[PBEsol] FeGa₅Ta [No. 123], (001)-plane biaxial strain: -2.25% (remark: doubtful: the k-mesh, or the interpolation on it, may be too coarse): density of states within about 0.2 eV of the Fermi energy = 0.446 states/eV per atom